Computed values

## monoclinic Sc₄SbTe₃S (Cm)
LDA results
electronic density of states near the Fermi level (within about 0.4 eV): 0.345 states/eV per atom

## triclinic Ba₄Sn₂Bi₅ intermetallic (P-1), neutral tin vacancy (V_Sn), 33-atom cell
r²SCAN results
electronic density of states near the Fermi level (within about 0.4 eV): 0.432 states/eV per atom

## orthorhombic LaScC (lanthanum scandium carbide) (Pmmn), strontium atom occupying a lanthanum lattice site (Sr_La), 1 in 12
r²SCAN results
electronic density of states near the Fermi level (within about 0.4 eV): 0.776 states/eV per atom

## cubic WRh₇ intermetallic (Fm-3m)
HSEsol results
electronic density of states near the Fermi level (within about 0.4 eV): 0.635 states/eV per atom